DFT results

W2TiReS8 [P3m1] was studied in DFT-PBEsol, where its net spin moment equals 0.02 μB per atom.
Within RPBE, MnFeNi6 [Cmmm] is found to have a net spin moment of 1.25 μB per atom.
Cr5FeSe3Te3 [P3m1] (-0.5% biaxial strain in the (0001) plane) was studied in DFT-PBE, where its net spin moment equals 1.54 μB per atom.
PdPt2Ni [Pmmm] (-3.6% axial strain along [010] at fixed cross-section) was studied in DFT-PBE, where its net spin moment equals 0.38 μB per atom.
Within DFT-PBEsol, SrMn2BiO6 [I4mm] is found to have a net spin moment of 0.70 μB per atom.
FeCoB2 [Amm2] (+2% axial strain in the [100] direction) was studied in WC, where its net spin moment equals 0.17 μB per atom.
Within DFT-PBEsol, CrS2 [Fd-3m] (+3% biaxial strain in the (001) plane) is found to have a net spin moment of 0.67 μB per atom.
Within LAK, Fe2Mn [I4/mmm] (-1.5% axial strain in the [110] direction) is found to have a net spin moment of 3.15 μB per atom.
Within DFT-PBE, sodium manganese dioxide (NaMnO2) [P-1] (+1% axial strain along [001] at fixed cross-section) is found to have a net spin moment of 0.00 μB per atom.
yttrium chromite (YCrO3) [R-3c] was studied in DFT-PBE, where its net spin moment equals 0.00 μB per atom.
RbNaCuBr4 [I-4m2] was studied in revPBE (remark: doubtful: the smearing may have much effect on the result), where its net spin moment equals 0.00 μB per atom.
Within rev-vdW-DF2, CuFeSeTe [Pmm2] (+1.6% biaxial strain in the (001) plane, other dimensions held) is found to have a net spin moment of 0.00 μB per atom.